Calculated properties

Al₃Ga₂N₄P (space group R3m), As atom occupying a N lattice site (site 3 of 4), substituted fraction x = 1/12 / r2SCAN-L (remark: doubtful: it includes the strain energy of another functional's geometry) / substitutional energy 2.35 eV
Pd₆BaSb₄ (space group P6̄m2), As atom occupying a Sb lattice site (9-fold site), substituted fraction x = 1/12 / HSE06 / substitutional energy 0.54 eV
Cu₂Ag (space group P3̄m1), Cd atom occupying an Ag lattice site, substituted fraction x = 1/9 / r²SCAN / substitutional energy -0.03 eV
Hg₂Cd₂MgTe₅ (space group Cm), Zn atom occupying a Hg lattice site (site 1 of 2), substituted fraction x = 1/6 / r²SCAN / substitutional energy -0.70 eV
orthorhombic silicon diarsenide (space group Pbam), Ga atom occupying a Si lattice site (site 1 of 2), substituted fraction x = 1/16 / HSE06+D3(BJ) / substitutional energy 0.37 eV
D022 vanadium trialuminide, Pt atom occupying an Al lattice site (site 1 of 2), substituted fraction x = 1/27 / WC (remark: doubtful: it includes the strain energy of another functional's geometry) / substitutional energy -0.25 eV
SnGa₄Sb₂Se (space group I4̄2m), S atom occupying a Sb lattice site, substituted fraction x = 1/8 / LDA (remark: doubtful: it includes the strain energy of another functional's geometry) / substitutional energy -0.39 eV
Zr7C3N4 (space group Cm), Si substituting for C (site 2 of 3), 1 in 9 / r²SCAN / substitutional energy 3.59 eV